Computed values

Compound	Space group	Method	Plasma energy [eV]	√⟨v_F²⟩ [×10⁵ m/s]	Bulk resistivity × electron mean free path [×10⁻¹⁶ Ω m²]	ħω_p,min [eV]	Maximum plasma energy ħω_p [eV]	Best-axis ρλ [×10⁻¹⁶ Ω m²]
Au4SnSb	P1	r²SCAN	5.59	8.74	14.6	5.37	5.86	13.7
Sc6C3S2	C2/m	r²SCAN	2.20	3.14	34.5	2.05	2.48	26.6
ordered Sr0.5Ca0.5	P4/nmm	r²SCAN	3.40	5.09	23.7	3.40	3.41	23.6
Sc4Ti2Ga3N3	C2/c	r²SCAN	3.26	3.49	18.2	1.32	3.90	12.9
Ti4TaZn3	P4/mmm	r²SCAN	2.37	2.38	22.7	1.62	2.67	18.7
Zr3NbSb	C2/m	r²SCAN	2.54	2.33	19.1	1.97	3.21	13.1
Sr6ZnAl2	Immm	r²SCAN	1.50	2.31	54.2	1.21	1.64	46.4
hexagonal Ni2P	-	r²SCAN	3.77	3.01	12.3	3.53	3.88	11.8
SnBiSb	P3m1	r2SCAN+rVV10	9.56	14.1	7.99	9.40	9.88	7.65
Ba2Pd2In	C2/c	r²SCAN	2.00	3.89	52.7	1.37	2.64	32.7
YNi4In6	I-42m	r²SCAN	2.42	4.00	35.0	2.28	2.49	33.3
Ti3P-type Nb3Si	P42/n	r²SCAN	1.97	2.10	28.8	1.93	2.04	27.4
Ca2Pd2Ge	Fdd2	r²SCAN	1.85	3.48	55.6	1.02	2.34	38.2
ScCu3	Pmmn	r²SCAN	4.83	5.45	12.2	3.83	5.40	9.63
CeIrIn5	P4/mmm	r²SCAN	3.41	4.67	21.9	2.34	3.84	17.9
MgRh3In2	P-3m1	r²SCAN	4.30	6.64	21.7	3.26	4.73	18.8
Sc3Hg4Cd	R-3m	r²SCAN	3.34	4.19	19.7	3.05	3.85	15.1
Sc2CoCuSn2	P3m1	r²SCAN	2.04	2.49	31.9	1.59	2.23	26.6
Nb3V2W4	P-3m1	r²SCAN	6.10	5.11	7.64	5.69	6.30	7.23
Y2Ir2Zn	C2/c	r²SCAN	2.38	3.34	32.8	2.19	2.60	26.9
La12Ru3In2	I4/mmm	r²SCAN	2.06	2.19	28.2	1.86	2.40	22.2
La2Pt4AuSn3	P-4m2	r²SCAN	4.11	5.44	16.8	2.40	4.74	12.8
BaPtIn5	P4/mmm	r²SCAN	5.24	9.16	17.0	4.67	5.50	15.2
BaLaMg2	P4/mmm	r²SCAN	3.16	4.14	21.8	2.71	3.37	19.4